Computed values

When a near-interface V_O at the 4H-SiC(1-100)/SiO2 interface (1.3 Å into the amorphous SiO2 from interface 1, at a site bonded to 2 Si) is calculated with HISS (remark: one site in one model; a metastable level in HSE06; its rebonding leaves an atom further out short of a bond; not converged with the cell's size; the same calculation in HSE06 missed its lab check), the thermodynamic transition level ε(+2/+1) relative to the 4H-SiC valence band maximum is 0.94 eV.